r2SCAN run on Co3 N1 Nb3 [Fd3̄m, no. 227] finished: Nb 4d partial density of states at the Fermi level per eV per Nb atom = 0.93, Co 3d partial density of states at the Fermi level per eV per Co atom = 0.86, N 2p partial density of states at the Fermi level per eV per N atom = 0.093
r2SCAN run on Ba3(SeO3)2Br2 [C2/c] finished: nearest-neighbour bond length d(Se–O) = 1.68 Å, nearest-neighbour bond length d(Ba–O) = 2.66 Å, nearest-neighbour bond length d(Ba–Br) = 3.30 Å
r2SCAN+U run on Ba2 Mn1 O6 Ti1 [R3̄m, no. 166] finished: energy above the convex hull = 26 meV per atom, mass per unit volume = 6.03 g/cm^3
r2SCAN run on Al1 Fe4 Si3 [P4/mmm, no. 123] finished: shear modulus G = 165 GPa, E-modulus = 408 GPa, ν = 0.24, mass per unit volume = 6.69 g/cm^3, bulk modulus of elasticity = 260 GPa, elastic anisotropy index Aᵁ = 0.00
r2SCAN run on La2Pd4AuP3 [P-4m2] finished: mean Bader atomic volume of lanthanum = 20.7 Å3, mean Bader atomic volume of palladium = 17.8 Å3, mean Bader atomic volume of gold = 20.4 Å3, mean Bader atomic volume of phosphorus = 17.9 Å3
r2SCAN+rVV10 run on Cr1 Cs2 S4 Ti1 [Fddd, no. 70] finished: volume per atom = 30.8 Å^3/atom
r2SCAN+rVV10 run on Cs1 Hg1 I6 La1 [C2, no. 5] finished: volume per atom = 50.0 Å^3/atom
r2SCAN+rVV10 run on La10Sb3Se7 [C2/m] finished: total DOS at the Fermi energy calculated with SOC = 0.50 per eV per atom
r2SCAN+rVV10 run on Ca1 In1 Sb1 [I4/mmm, no. 139] finished: ωp = 3.59 eV, Fermi-surface rms average of vF = 4.59 ×10⁵ m/s, ρλ = 19.2 ×10⁻¹⁶ Ω m², smallest principal plasma frequency = 2.96 eV, largest principal value of ωp = 3.87 eV, figure of merit ρλ along the optimal transport axis = 17.1 ×10⁻¹⁶ Ω m²
r2SCAN+rVV10 run on As3 Cd2 Mg2 Rb1 [R3̄m, no. 166] finished: Rb 4p electron count per atom (filled states) = 6.0, centroid of the occupied Rb 4p PDOS (E_VBM = 0) = -11.71 eV, Cd 4d electron count per atom (filled states) = 10, centroid of the occupied Cd 4d PDOS (E_VBM = 0) = -8.75 eV, As 4s electron count per atom (filled states) = 1.8, centroid of the occupied As 4s PDOS (E_VBM = 0) = -10.72 eV
r2SCAN run on S3 Y2 [Pnma, no. 62] finished: DOS effective mass md* of the conduction band = 0.48 m_e, effective density of states in the conduction band at 300 K = 8.5e+18 cm^-3, energy of the next conduction band above the lowest one = 0.82 eV, hole effective mass = 0.80 m_e, m*_DOS,h = 0.86 m_e, effective DOS Nv (T = 300 K) = 2e+19 cm^-3
r2SCAN run on Mg5 Pd2 Sr1 [Immm, no. 71] finished: C44 = 15.0 GPa, C55 = 26.1 GPa, C66 = 30.0 GPa